When a shorted MFM stack of RuAl(110)/o-Hf$_{0.5}$Zr$_{0.5}$O$_{2}$(001) (Pca21)/RuAl(110) (8 cation planes thick, ordered alloy, CsCl-type RuAl strained to fit the film, abrupt single-domain model, polarization counted from cubic fluorite, with 1/2 O added and 1/2 H added for each outermost cation at its top interface, polarized toward the top interface, at the interface that the polarization points toward) is calculated with r²SCAN+rVV10 (remark: not checked against measurements), the areal density of contacts from the film's O to the electrode's Ru is 8.8 per nm², the shortest length of contacts from the film's O to the electrode's Ru is 2.11 Å, the mean length of contacts from the film's O to the electrode's Ru is 2.26 Å, the areal density of contacts from the film's Zr to the electrode's Ru is 7.6 per nm², the shortest length of contacts from the film's Zr to the electrode's Ru is 2.84 Å and the mean length of contacts from the film's Zr to the electrode's Ru is 3.25 Å.
When a short-circuited Ru(0001)/HfO$_{2}$(111)/Ru(0001) capacitor with a polar Pca2_1 film (6 cation planes thick, hcp Ru strained to fit the film, abrupt single-domain model, polarization counted from cubic fluorite, with 1/2 F added for each outermost cation at its top interface, polarized away from the top interface, at the interface that the polarization points toward) is calculated with r²SCAN+rVV10 (remark: not checked against measurements), the areal density of contacts from the film's O to the electrode's Ru is 6.7 per nm², the shortest length of contacts from the film's O to the electrode's Ru is 2.05 Å, the mean length of contacts from the film's O to the electrode's Ru is 2.09 Å, the areal density of contacts from the film's Hf to the electrode's Ru is 31.2 per nm², the shortest length of contacts from the film's Hf to the electrode's Ru is 2.98 Å and the mean length of contacts from the film's Hf to the electrode's Ru is 3.36 Å.
We ran r²SCAN+rVV10 on a (001)-oriented tetragonal PbZr$_{0.5}$Ti$_{0.5}$O$_{3}$ film (P4mm) sandwiched between shorted oxygen-terminated RuO$_{2}$(101) electrodes (11 cation planes thick, ending in (Zr,Ti)O2, ordered alloy, rutile RuO2 strained to fit the film, abrupt single-domain model, at the interface that the polarization points toward) (remark: not checked against measurements; the electrode is strained by up to 5.5%; an electrode reconstructed; the film reconstructed here) and found that its areal density of contacts from the film's O to the electrode's Ru is 6.3 per nm², its shortest length of contacts from the film's O to the electrode's Ru is 2.14 Å, its mean length of contacts from the film's O to the electrode's Ru is 2.24 Å, its areal density of contacts from the film's Ti to the electrode's Ru is 8.4 per nm², its shortest length of contacts from the film's Ti to the electrode's Ru is 2.79 Å and its mean length of contacts from the film's Ti to the electrode's Ru is 3.26 Å.